1. P diffusion along the coincidence interface of Ir(111) with Si-terminated 3C-SiC(111), matched at 4:3 surface cells, rotated by 30°, SiC strained by 1.9% and 1.9%: r2SCAN meta-GGA (remark: this method missed its lab check; an idealized interface) E$_{m}$(P_Ir–V_Ir) along [$\bar{1}$01] 2.07 eV, E$_{m}$(P_Ir–V_Ir) along [1$\bar{2}$1] 2.07 eV, P interstitial(cy) migration barrier along [$\bar{1}$01] 1.44 eV, P interstitial(cy) migration barrier along [1$\bar{2}$1] 1.44 eV